Computed values

## CdMg2S2O [#8]
r2SCAN results
remark: doubtful
static dielectric constant: 8.0

## TaW2Mo intermetallic [#71]
PET-OMAD-S (machine-learned potential) results
enthalpy of formation: -0.10 eV/atom

## TaAu intermetallic [#63]
r2SCAN+rVV10 results
volume per atom: 17.2 A^3/atom

## Sc2InAlN4 (scandium indium aluminum nitride) [#156], at 12 gigapascals
HSE06 results
calculated minimum direct band gap: 2.304 eV

## V4WOs intermetallic [#65]
PBEsol results
remark: without LO-TO splitting
top zone-centre optical mode: 345 cm⁻¹

## AsB3O6 [#5]
PET-OMAD-S (machine-learned potential) results
B0: 56 GPa

## Sc3Ru2Cd intermetallic [#123]
rSCAN results
remark: doubtful
average DOS within approximately ±0.2 eV of the Fermi level: 0.630 states/eV per atom

## HfZr4 intermetallic [#71]
PBEsol results
B0: 102 GPa